First-principles data

WOs2Ni [P4/mmm]; r²SCAN; volume: 13.6 Å³/atom